Formula & Space group & Functional & Calculated least direct gap [eV] & Calculated band gap with spin-orbit coupling [eV] \\
\hline
CeO$_{3}$Y & Pnma, no. 62 & HSE06 hybrid DFT & 3.98 & 3.95 \\
OSeZr & P4/nmm, no. 129 & HSE06 hybrid DFT & 1.32 & 1.16 \\